Calculated properties

LaAgFe₂O₆ (R32) by DFT-r2SCAN => calculated band gap 0.00 eV
Ge₅C₂F₂ (P1̄) by r²SCAN+rVV10 => net moment 0.00 μB per atom
Ti₂WO₆ (Pmn2₁) by r²SCAN+U => energy of formation -2.85 eV per atom
ordered Mg₀.₆Zn₀.₄O (C2/m) by DFT-r2SCAN => volume 10.6 Å³ per atom
Fe2GaCrO6 (Cm) by r²SCAN+U => net moment 0.30 μB per atom
Bi2IrVTe6 (C2/m) by r²SCAN+rVV10 => density 8.30 g/cm³, energy above competing phases 119 meV/atom, cohesive energy 3.51 eV/atom, states at Fermi level 0.22 per eV per atom
CaSc2GaZrN5 (P3m1) by DFT-r2SCAN => calculated band gap 1.27 eV
(001) cristobalite-type phosphoryl nitride surface (I2₁2₁2₁) by r²SCAN+rVV10 => surface energy 1.61 J/m²
La₂WO₆ (Pmn2₁) by DFT-HSE06 => Young's modulus in HSE06 136 GPa, shear modulus in HSE06 51 GPa, bulk modulus in HSE06 130 GPa, Young's modulus over density 19.8 GPa cm³/g
MgCoFe₂Mo₂O₈ (C2/m) by r²SCAN+U => bulk modulus 182 GPa
V2CrFe3Si2 (Pn-3m), double counting: fixed, bands: pbesol, kelvin: 600 by PBEsol+DMFT at 600 K with a fixed double counting, paramagnetic => paramagnet's gap by DMFT 0.0 eV, mass enhancement by DMFT 1.44, electronic heat capacity coefficient γ by DMFT, per formula unit 11.8 mJ/(mol K²), paramagnet's largest lasting local moment along one axis by DMFT 0.31 μB, largest instantaneous local moment along one axis by DMFT 1.90 μB
Zr2Cr4Si5 (Ibam) by DFT-r2SCAN => bulk modulus 125 GPa
Cu₄Ti₃O₈ (R3̄m) by DFT-r2SCAN => shear modulus 52 GPa, Young's modulus 140 GPa
AgFeO(SeO3) (P21/c) by r²SCAN+U+rVV10 => volume 12.5 Å³ per atom
LiCu3SiTe4 (P2221) by HSEsol => calculated band gap 0.43 eV
Fe₂SbTe (P6̄m2) by DFT-r2SCAN => density 7.74 g/cm³, energy above competing phases 172 meV/atom, cohesive energy 3.43 eV/atom, states at Fermi level 0.63 per eV per atom